- B + S system (two neutral atoms in free space), lowest electronic state found, classical scattering, repulsive part of the potential, vs. center-of-mass energy: scalar-relativistic CCSD(T) (remark: not checked against measurements) diffusion cross section at 100 eV 1.88 Å², diffusion cross section at 300 eV 0.908 Å², diffusion cross section at 1000 eV 0.364 Å², diffusion cross section at 3000 eV 0.130 Å²
- Ar + Pt system (two neutral atoms in free space), lowest electronic state found, classical scattering, repulsive part of the potential, vs. center-of-mass energy: scalar-relativistic ωB97M-V (remark: not checked against measurements) diffusion cross section at 100 eV 4.21 Å², diffusion cross section at 300 eV 2.66 Å², diffusion cross section at 1000 eV 1.47 Å², diffusion cross section at 3000 eV 0.761 Å²